Crystal	Space group	Case	Theory	Remark	Result
ZrSi2-type hafnium digermanide	-	+2% [001] uniaxial strain, lateral dimensions fixed	r2SCAN+SOC	-	DOS within ~0.2 eV of E_F 0.256 states/eV per atom
Ag₂V	No. 63	-	DFT (PBEsol)	not the ground state	DOS within ~0.2 eV of E_F 1.005 states/eV per atom; near-E_F spin polarization 50.88 %; arithmetic mean of the Voigt and Reuss shear moduli 41.08 GPa; Young's modulus (Voigt–Reuss–Hill average) 111.5 GPa; largest atomic spin magnetic moment 1.573 Bohr magnetons; Poisson's ratio (Voigt–Reuss–Hill average) 0.357
K2PtCl6-type Cl₆Rb₂W	-	-	DFT (PBEsol)	-	DOS within ~0.2 eV of E_F 1.169 states/eV per atom
Cu₃V	No. 221	-	DFT (PBEsol)	-	DOS within ~0.2 eV of E_F 0.666 states/eV per atom; mean carrier speed at the Fermi energy 3.540 10⁵ m/s; near-E_F spin polarization -13.52 %; largest atomic spin magnetic moment 2.084 Bohr magnetons
WPd2	Immm	-	PBEsol+SOC	-	DOS within ~0.2 eV of E_F 0.568 states/eV per atom
AgRh₂Y₃	No. 123	with the lattice vectors of Sc₃Rh₂Ag	vdW-DF2	-	DOS within ~0.2 eV of E_F 0.576 states/eV per atom
V₄WZr	No. 216	-	r2SCAN+rVV10	doubtful: the average over energy may be far from the value at the Fermi level itself, and can even change the other way	DOS within ~0.2 eV of E_F 1.440 states/eV per atom
Ga₄LuTi₂	No. 139	+3.6% uniaxial strain parallel to [001]	vdW-DF2	-	DOS within ~0.2 eV of E_F 0.942 states/eV per atom; strain-induced change in total energy 8.775 meV atom⁻¹; axial stress under uniaxial loading (tensile positive) 3.502 GPa
Ni₄PdSc	No. 216	-3% uniaxial strain parallel to [110]	DFT (r2SCAN)	-	DOS within ~0.2 eV of E_F 1.052 states/eV per atom; strain-induced change in total energy 8.732 meV atom⁻¹; axial stress under uniaxial loading (tensile positive) -7.595 GPa
TiWSi	P4/nmm	on the lattice of TiVSi	optB88-vdW	-	DOS within ~0.2 eV of E_F 0.542 states/eV per atom
TiWZn4	P4/mmm	-	DFT (PBEsol)	-	DOS within ~0.2 eV of E_F 0.436 states/eV per atom; unscreened plasma energy averaged over polarisation directions 4.473 eV; unscreened plasma energy in the basal plane 5.119 eV; ħω_p,c 2.758 eV; directionally averaged resistivity–mean free path product 14.51 10⁻¹⁶ Ω m²; ρλ perpendicular to the c-axis 11.89 10⁻¹⁶ Ω m²
layered LiMoO₂	No. 166	under 6 GPa pressure	vdW-DF3-opt1	-	DOS within ~0.2 eV of E_F 0.237 states/eV per atom; mean carrier speed at the Fermi energy 6.663 10⁵ m/s